Calculated properties

crystal	space group	case	functional	remark	result
Cu₂ZnSi₀.₇₅Sn₀.₂₅S₄	Pmn2₁	randomly substituted solid solution	hybrid DFT (HSE06)	-	bandgap calculated with spin–orbit coupling (SOC) 2.07 eV; theoretical bandgap bowing coefficient b 1.26 eV
AgGa₀.₂₃₃Al₀.₇₆₇O₂	R3̄m	randomly substituted solid solution	hybrid DFT (HSE06)	-	bandgap calculated with spin–orbit coupling (SOC) 2.63 eV; smallest direct gap among the calculated k-points 4.17 eV; theoretical bandgap bowing coefficient b -0.09 eV
Ta₃Mo₃N₄	P4mm	-	DFT (r2SCAN)	-	bandgap calculated with spin–orbit coupling (SOC) 0.00 eV
PtAlSe₄	P2/m	-	r²SCAN+rVV10	-	bandgap calculated with spin–orbit coupling (SOC) 0.00 eV
InGaP (63.1% In)	F4̄3m	randomly substituted solid solution	hybrid DFT (HSE06)	-	bandgap calculated with spin–orbit coupling (SOC) 1.77 eV; theoretical bandgap bowing coefficient b 0.67 eV
MgW₀.₂₅Mo₀.₇₅O₄	P2/c	randomly substituted solid solution	hybrid DFT (HSE06)	-	bandgap calculated with spin–orbit coupling (SOC) 4.07 eV; theoretical lowest direct bandgap 4.07 eV; theoretical bandgap bowing coefficient b 0.66 eV
PrIrP	I4₁md	-	DFT (r2SCAN)	4f levels left out	bandgap calculated with spin–orbit coupling (SOC) 0.00 eV
GaAlSb (75.6% Ga)	F4̄3m	randomly substituted solid solution	hybrid DFT (HSE06)	-	bandgap calculated with spin–orbit coupling (SOC) 0.96 eV; theoretical bandgap bowing coefficient b 0.29 eV
(Y₀.₈₉₆La₀.₁₀₄)₂O₃	Ia3̄	randomly substituted solid solution	hybrid DFT (HSE06)	-	bandgap calculated with spin–orbit coupling (SOC) 5.49 eV; theoretical lowest direct bandgap 5.59 eV; theoretical bandgap bowing coefficient b 1.09 eV
GeSnS (10.7% Ge)	Pnma	randomly substituted solid solution	hybrid DFT (HSE06)	-	bandgap calculated with spin–orbit coupling (SOC) 1.22 eV; theoretical lowest direct bandgap 1.57 eV; theoretical bandgap bowing coefficient b 0.13 eV
WS1.5Se0.5	P63/mmc	random alloy	hybrid DFT (HSE06)	-	bandgap calculated with spin–orbit coupling (SOC) 1.50 eV; theoretical lowest direct bandgap 2.15 eV; theoretical bandgap bowing coefficient b -0.02 eV
Sn₀.₆₃₆Zr₀.₃₆₄Se₂	P3̄m1	randomly substituted solid solution	hybrid DFT (HSE06)	-	bandgap calculated with spin–orbit coupling (SOC) 0.75 eV